First-principles data

compound  symmetry  system  method  remark  result
AlAs  F-43m  Al PKA, 4 As nearest neighbours, 144-atom supercell at 0 K, initial velocity ~3° from [111] and 3° from the vector to one of those neighbours, aimed to miss the As atom 2.5 Å ahead by 0.1 Å  r2SCAN molecular dynamics  not checked against measurements  E_stored (relaxed defects, E_PKA = 24.8 eV) 11.23 eV
GaP  F-43m  P PKA, single 17.2 eV recoil along [0.17 -1 0.01] in a 144-atom cell at 0 K, 4-fold Ga coordination, launched 48° from the vector to a bonded neighbour, initial line of flight passing 1.6 Å from the Ga atom 4.2 Å ahead  RPBE on r2SCAN geometries  not checked against measurements  E_stored (relaxed defect configuration) 7.26 eV
HfO2  -  O PKA, monoclinic baddeleyite, a < b < c, β = 99°, PKA site CN = 4 (Hf), N = 192 atoms, T = 0 K, recoil angle ≈ 3° to [100] and 61° to a bonded neighbor's direction, O atom 2.8 Å ahead at impact parameter 1.1 Å, E_PKA = 42.8 eV, one MD run  DFT (r2SCAN)  not checked against measurements  E_stored (relaxed defect configuration) 5.59 eV